Calculated properties

| crystal | system | functional | remark | result |
|---|---|---|---|---|
| F-covered amorphous HfO2 (6.7 F atoms/nm²) | ligand transfer F* + SiHCl(CH3)2 → Cl* + SiHF(CH3)2, which hands Cl to a top Hf atom (originally bonded to 5 F and 1 O), cell area 1.19 nm² | r2SCAN+rVV10 | one patch of a glass that a learned potential made; the surface is metastable, as it has a lower form | Bader charge on the reacting Hf atom in the transition state 2.80 e; Bader charge on the reacting F atom in the transition state -0.83 e; Bader charge on the reacting Si atom in the transition state 2.93 e; Bader charge on the reacting Cl atom in the transition state -0.70 e |
| OH-terminated amorphous SiO2 (4.1 OH/nm²) | reaction (O)2Hf(NEtMe)2* + H2O → (O)2Hf(NEtMe)(OH)* + HNEtMe (co-reactant's ligand exchange; following O-H* + Hf(NEtMe)4 → O-Hf(NEtMe)3* + HNEtMe and then O-H* + O-Hf(NEtMe)3* → (O)2Hf(NEtMe)2* + HNEtMe; the grafted Hf is bonded to two O of the surface), surface supercell of 1.45 nm² | r2SCAN+rVV10 | one patch of a glass that a learned potential made; the reference surface relaxed to a lower form | Bader charge on the reacting Hf atom in the transition state 2.58 e; Bader charge on the reacting N atom in the transition state -1.25 e; Bader charge on the reacting O atom in the transition state -1.28 e; Bader charge on the reacting H atom in the transition state 0.58 e |
| clean Cu(111) | reaction HfCp(OMe)3 → Hf(OMe)3* + C5H5* (HfCp(OMe)3 = (cyclopentadienyl)trimethoxohafnium), supercell area of 0.88 nm² | r2SCAN+rVV10 | crowded by its periodic images | Bader charge on the reacting Hf atom in the transition state 2.37 e |
| clean Ru(0001) | reaction HfCl4 → HfCl3* + Cl* at a full inhibitor layer of diethyl sulfide (bound by Et2S → C2H5S* + C2H5*; 2.5 per nm²), supercell area of 1.57 nm² | r2SCAN+rVV10 | the inhibitors move aside, over an unknown barrier | Bader charge on the reacting Hf atom in the transition state 2.12 e; Bader charge on the reacting Cl atom in the transition state -0.58 e |